Computed values

MeSO3H adsorbed on bare β-Mo2N(001), molecular adsorption, coverage 0.69 nm⁻² / r²SCAN+rVV10 (remark: the surface is metastable, as it has a lower form; at best metastable, as a reacted form is lower in r2SCAN+rVV10) / E_def(surface) 0.11 eV / adsorbate strain energy (distortion/interaction analysis) 0.20 eV / interaction energy between the distorted adsorbate and distorted surface -1.79 eV / E_ads,nl (nonlocal dispersion part of the adsorption energy) -0.42 eV
C2H6 adsorbed on Si(100)-(2×1), with one H on each dimer atom, coverage 0.85 per nm², intact / r²SCAN+rVV10 / E_def(surface) 0.00 eV / adsorbate strain energy (distortion/interaction analysis) 0.00 eV / interaction energy between the distorted adsorbate and distorted surface -0.18 eV / E_ads,nl (nonlocal dispersion part of the adsorption energy) -0.14 eV
ZrCp(NMe2)3 adsorbed on amorphous HfO2 with 6.7 OH per nm², molecular adsorption, coverage 0.84 nm⁻² / r²SCAN+rVV10 (remark: one small patch, and a learned potential made the glass; a bond of the surface opens) / E_def(surface) 1.02 eV / adsorbate strain energy (distortion/interaction analysis) 1.47 eV / interaction energy between the distorted adsorbate and distorted surface -4.13 eV / E_ads,nl (nonlocal dispersion part of the adsorption energy) -0.67 eV
MeCHO adsorbed on diamond(100)-(2×1), with one H on each dimer atom, molecular adsorption, coverage 0.99 nm⁻² / r²SCAN+rVV10 / E_def(surface) 0.00 eV / adsorbate strain energy (distortion/interaction analysis) 0.00 eV / interaction energy between the distorted adsorbate and distorted surface -0.26 eV / E_ads,nl (nonlocal dispersion part of the adsorption energy) -0.18 eV
Mo(NtBu)2(NMe2)2 adsorbed on α-cristobalite SiO2(101) with 4.9 single silanols per nm², molecular adsorption, coverage 0.61 nm⁻² / r²SCAN+rVV10 / E_def(surface) 0.33 eV / adsorbate strain energy (distortion/interaction analysis) 0.19 eV / interaction energy between the distorted adsorbate and distorted surface -1.74 eV / E_ads,nl (nonlocal dispersion part of the adsorption energy) -0.59 eV
Mo(CO)₆ adsorbate on a clean MgO(100) substrate, molecular adsorption, coverage 0.71 nm⁻² / r²SCAN+rVV10 (remark: a bond of the surface opens) / E_def(surface) 6.71 eV / adsorbate strain energy (distortion/interaction analysis) 3.83 eV / interaction energy between the distorted adsorbate and distorted surface -11.12 eV / E_ads,nl (nonlocal dispersion part of the adsorption energy) -0.52 eV
SiMe3(NMe2) adsorbed on fluorinated bixbyite In2O3(111), with 3.4 bridging F per nm², molecular adsorption, coverage 0.56 nm⁻² / r²SCAN+rVV10 / E_def(surface) 0.31 eV / adsorbate strain energy (distortion/interaction analysis) 0.34 eV / interaction energy between the distorted adsorbate and distorted surface -2.03 eV / E_ads,nl (nonlocal dispersion part of the adsorption energy) -0.60 eV
CH₄ adsorbate on a clean In₀.₅Ga₀.₅As(110) substrate, molecular adsorption, coverage 0.69 nm⁻² / r²SCAN+rVV10 (remark: the alloy is an ordered stand-in) / E_def(surface) 0.00 eV / adsorbate strain energy (distortion/interaction analysis) 0.00 eV / interaction energy between the distorted adsorbate and distorted surface -0.22 eV / E_ads,nl (nonlocal dispersion part of the adsorption energy) -0.12 eV / change in zero-point energy upon adsorption 0.02 eV / top harmonic vibrational wavenumber of the adsorbate 3137 cm^-1
O₂ at the β-Si₃N₄(0001) surface with F and NH densities of 6.0 and 6.0 per nm², molecular adsorption, coverage 0.67 nm⁻² / r²SCAN+rVV10 / E_def(surface) 0.00 eV / adsorbate strain energy (distortion/interaction analysis) 0.00 eV / interaction energy between the distorted adsorbate and distorted surface -0.17 eV / E_ads,nl (nonlocal dispersion part of the adsorption energy) -0.10 eV / change in zero-point energy upon adsorption 0.02 eV / top harmonic vibrational wavenumber of the adsorbate 1620 cm^-1
phenylamine adsorbed on an unpassivated ruthenium (0001) surface, molecular adsorption, coverage 0.99 nm⁻² / r²SCAN+rVV10 / E_def(surface) 0.19 eV / adsorbate strain energy (distortion/interaction analysis) 0.96 eV / interaction energy between the distorted adsorbate and distorted surface -4.62 eV / E_ads,nl (nonlocal dispersion part of the adsorption energy) -0.87 eV
SiMe2Cl2 adsorbed on TiN(111), with a full layer of NH in the places of the next N, molecular adsorption, coverage 1.08 nm⁻² / r²SCAN+rVV10 (remark: an idealized termination) / E_def(surface) 0.04 eV / adsorbate strain energy (distortion/interaction analysis) 0.00 eV / interaction energy between the distorted adsorbate and distorted surface -0.51 eV / E_ads,nl (nonlocal dispersion part of the adsorption energy) -0.35 eV
SiH3(NMe2) adsorbed on W(110), with half a layer of O in threefold hollows (2×1), coverage 0.88 per nm², intact / r²SCAN+rVV10 (remark: partly dissociated, with a bond stretched by over 18%; at best metastable, as a reacted form is lower in r2SCAN+rVV10) / E_def(surface) 0.56 eV / adsorbate strain energy (distortion/interaction analysis) 1.72 eV / interaction energy between the distorted adsorbate and distorted surface -3.94 eV / E_ads,nl (nonlocal dispersion part of the adsorption energy) -0.58 eV
NO on AlN(0001) with the top Al atoms 75% NH₂- and 25% NH₃-covered, molecular adsorption, coverage 1.00 nm⁻² / r²SCAN+rVV10 (remark: the slab has an unscreened polarization field) / E_def(surface) 0.02 eV / adsorbate strain energy (distortion/interaction analysis) 0.00 eV / interaction energy between the distorted adsorbate and distorted surface -0.26 eV / E_ads,nl (nonlocal dispersion part of the adsorption energy) -0.09 eV / change in zero-point energy upon adsorption 0.02 eV / top harmonic vibrational wavenumber of the adsorbate 1857 cm^-1
Hf(MeCp)2Me(OMe) adsorbed on Si0.5Ge0.5(100)-(2×1), with one H on each dimer atom, molecular adsorption, coverage 0.41 nm⁻² / r²SCAN+rVV10 (remark: one random arrangement of the alloy) / E_def(surface) 0.01 eV / adsorbate strain energy (distortion/interaction analysis) 0.01 eV / interaction energy between the distorted adsorbate and distorted surface -0.66 eV / E_ads,nl (nonlocal dispersion part of the adsorption energy) -0.53 eV
Cl* on GaN(101̄0) (1 OH per top-layer Ga, 1 H per top-layer N), adsorbate loading of 1.01 per nm² / r²SCAN+rVV10 / E_def(surface) 0.17 eV / interaction energy between the distorted adsorbate and distorted surface -1.13 eV / E_ads,nl (nonlocal dispersion part of the adsorption energy) -0.14 eV / change in zero-point energy upon adsorption 0.02 eV / top harmonic vibrational wavenumber of the adsorbate 175 cm^-1
EtOH adsorbed on bare bixbyite Y2O3(111), molecular adsorption, coverage 0.52 nm⁻² / r²SCAN+rVV10 (remark: at best metastable, as a reacted form is lower in r2SCAN+rVV10) / E_def(surface) 0.15 eV / adsorbate strain energy (distortion/interaction analysis) 0.17 eV / interaction energy between the distorted adsorbate and distorted surface -1.64 eV / E_ads,nl (nonlocal dispersion part of the adsorption energy) -0.21 eV
HF on fluorinated β-phase Ga₂O₃(010) with terminal and bridging F densities of 2.9 and 8.7 nm⁻², molecular adsorption, coverage 0.73 nm⁻² / r²SCAN+rVV10 (remark: the surface is metastable, as it has a lower form) / E_def(surface) 0.35 eV / adsorbate strain energy (distortion/interaction analysis) 0.32 eV / interaction energy between the distorted adsorbate and distorted surface -2.04 eV / E_ads,nl (nonlocal dispersion part of the adsorption energy) -0.10 eV / change in zero-point energy upon adsorption 0.07 eV / top harmonic vibrational wavenumber of the adsorbate 2099 cm^-1
H₂S on the clean TiO₂-terminated tetragonal SrTiO₃(001) surface, molecular adsorption, coverage 0.83 nm⁻² / r²SCAN+rVV10 (remark: the real surface's reconstruction is left out) / E_def(surface) 0.07 eV / adsorbate strain energy (distortion/interaction analysis) 0.00 eV / interaction energy between the distorted adsorbate and distorted surface -0.75 eV / E_ads,nl (nonlocal dispersion part of the adsorption energy) -0.15 eV / change in zero-point energy upon adsorption 0.07 eV / top harmonic vibrational wavenumber of the adsorbate 2687 cm^-1
tricarbonyl(1,3-cyclohexadiene)ruthenium adsorbed on amorphous Al2O3 with 7.2 OH per nm², molecular adsorption, coverage 0.90 nm⁻² / r²SCAN+rVV10 (remark: one small patch, and a learned potential made the glass; the surface is metastable, as it has a lower form) / E_def(surface) 0.13 eV / adsorbate strain energy (distortion/interaction analysis) 0.04 eV / interaction energy between the distorted adsorbate and distorted surface -1.10 eV / E_ads,nl (nonlocal dispersion part of the adsorption energy) -0.57 eV
iPrOH adsorbed on Mo(110), with half a layer of O in threefold hollows (2×1), molecular adsorption, coverage 0.89 nm⁻² / r²SCAN+rVV10 / E_def(surface) 0.10 eV / adsorbate strain energy (distortion/interaction analysis) 0.08 eV / interaction energy between the distorted adsorbate and distorted surface -1.39 eV / E_ads,nl (nonlocal dispersion part of the adsorption energy) -0.40 eV
AlCl3 adsorbed on fluorinated hexagonal La2O3(0001), with 15.0 F per nm², coverage 0.83 per nm², intact / r²SCAN+rVV10 (remark: one of several forms of this termination; the surface is metastable, as it has a lower form; a bond of the surface opens) / E_def(surface) 2.68 eV / adsorbate strain energy (distortion/interaction analysis) 2.76 eV / interaction energy between the distorted adsorbate and distorted surface -8.03 eV / E_ads,nl (nonlocal dispersion part of the adsorption energy) -0.39 eV / change in zero-point energy upon adsorption 0.04 eV / top harmonic vibrational wavenumber of the adsorbate 538 cm^-1
Br₂ on p(2×2)-O/Ir(111), 0.25 ML O in fcc hollows, molecular adsorption, coverage 0.98 nm⁻² / r²SCAN+rVV10 (remark: at best metastable, as a reacted form is lower in r2SCAN+rVV10) / E_def(surface) 0.05 eV / adsorbate strain energy (distortion/interaction analysis) 0.25 eV / interaction energy between the distorted adsorbate and distorted surface -1.61 eV / E_ads,nl (nonlocal dispersion part of the adsorption energy) -0.36 eV / change in zero-point energy upon adsorption 0.01 eV / top harmonic vibrational wavenumber of the adsorbate 205 cm^-1
GaEt3 adsorbed on bare Ti(0001), molecular adsorption, coverage 0.84 nm⁻² / r²SCAN+rVV10 (remark: the slab's magnetism is unchecked; the slab's magnetism is probably much exaggerated; at best metastable, as a reacted form is lower in r2SCAN+rVV10) / E_def(surface) 0.74 eV / adsorbate strain energy (distortion/interaction analysis) 1.99 eV / interaction energy between the distorted adsorbate and distorted surface -5.08 eV / E_ads,nl (nonlocal dispersion part of the adsorption energy) -0.61 eV
CF₂ on hydroxylated wurtzite-phase ZnO(0001) carrying 5.6 μ-OH groups per nm², molecular adsorption, coverage 0.92 nm⁻² / r²SCAN+rVV10 (remark: the slab has an unscreened polarization field; at best metastable, as a reacted form is lower in r2SCAN+rVV10; a bond of the surface opens) / E_def(surface) 1.74 eV / adsorbate strain energy (distortion/interaction analysis) 0.85 eV / interaction energy between the distorted adsorbate and distorted surface -5.14 eV / E_ads,nl (nonlocal dispersion part of the adsorption energy) -0.22 eV / change in zero-point energy upon adsorption 0.08 eV / top harmonic vibrational wavenumber of the adsorbate 1189 cm^-1